DFT results

Q: What does MACE-MPA-0 (machine-learned potential) give for intermetallic VAl [Cm, no. 8]?
A: The formation energy is -0.19 eV/atom.